Simulation summary

Formula & Case & Functional & Result \\
\hline
α-quartz SiO$_2$(0001) surface with 9.7 F atoms/nm² & etch step (*O)SiF3 + HF(g) → *OH + SiF4(g) (HF breaking the last Si-O back bond; once the site has reacted with 1 HF), lateral cell size: 1.44 nm² & r²SCAN+rVV10 & dipole change Δμ per cell along the outward surface normal (TS minus starting surface) -0.19 e Å; Δμ$_⊥$ per cell (outward positive, post-step minus pre-step surface, any gas product gone) 0.02 e Å \\
Si(100)-(2×1), with one H on each dimer atom & etch step (*Si)2(*SiH)SnF + HF(g) → (*Si)2SnF2 + *SiH2 (HF breaking the Sn-Si dimer bond; Sn in place of the reacting Si atom), 1.18 nm² cell & r²SCAN+rVV10 & dipole change Δμ per cell along the outward surface normal (TS minus starting surface) 0.04 e Å; TS Hirshfeld charge (reacting Sn atom) 0.40 e; TS Hirshfeld charge (reacting Si atom) 0.01 e; TS Hirshfeld charge (reacting F atom) -0.15 e; TS Hirshfeld charge (reacting H atom) 0.06 e; Δμ$_z$ per cell (surface with adsorbed products − initial surface, z pointing out of the surface) -0.08 e Å \\
Ge(100)-(2×1), with one Cl on each dimer atom & etch step (*Ge)2(*GeCl)GeCl + H2O(g) → (*Ge)2(*GeCl)Ge(OH) + HCl(g) (H2O replacing Cl), 1.28 nm² cell & r²SCAN+rVV10 & Δμ$_⊥$ per cell (outward positive, post-step minus pre-step surface, any gas product gone) 0.10 e Å \\
β-Si3N4(0001) with 6.0 NH2 and 6.0 NH per nm² & etch step (*N)2(*NH)Si(CH3) + H2O(g) → (*N)2Si(CH3)(OH)···*NH2 (H2O adding across the Si-N back bond (to *NH)), 1.50 nm² cell & r²SCAN+rVV10 & Δμ$_z$ per cell (surface with adsorbed products − initial surface, z pointing out of the surface) -0.09 e Å \\